Calculated properties

compound  case  theory  remark  result
vacancy on the Ga site near the interface of HfO₂ and GaN (0001)  interface 1: Ga-polar GaN(0001) against HfO₂, site 6.1 Å into GaN with 4 N neighbours  r²SCAN  one site in one model; a metastable level in HSE06; the same calculation in HSE06 missed its lab check  E_t − E_v (-1/-2), GaN 1.24 eV
nitrogen vacancy with added hydrogen near the interface of pseudomorphic Al₀.₂₅Ga₀.₇₅N on GaN(0001)  1.0 Å into the Al0.25Ga0.75N from interface 1, the Ga face, (0001), of GaN against Al0.25Ga0.75N  HISS  one site in one model; one charge is only metastable; the passivant doesn't stay bonded at the defect; its depth differs with its charge; the same calculation in HSE06 missed its lab check  E_t − E_v (+3/+2), GaN -0.74 eV
N vacancy near the interface of Si₃N₄ on the polar faces of GaN  5.1 Å deep in a-Si₃N₄ on Ga-face GaN (0001), interface 1  r²SCAN  one site in one model; includes a wider rearrangement of the stack; the same calculation in HSE06 missed its lab check  E_t − E_v (+1/0), GaN 1.88 eV